{"compound": "free-standing 2H-MoS2 monolayer containing N_S next to V_S in the opposite S sublayer", "method": "HSE06", "remark": "not checked against measurements", "binding energy Eb (neutral pair from neutral constituents, isolated defects minus complex) [eV]": 1.00}
{"compound": "substitutional Ta on the Mo site next to Se vacancy in freestanding 2H-MoSe2 monolayer", "method": "rev-vdW-DF2", "remark": "not checked against measurements", "binding energy Eb (neutral pair from neutral constituents, isolated defects minus complex) [eV]": 0.05}